GGA-PBE predicts that a two-dimensional (2D) nanosheet of GeSb2Te4 (+2% uniaxial strain along the shortest lattice vector, other dimensions fixed) has a computed direct band gap of 0.845 eV.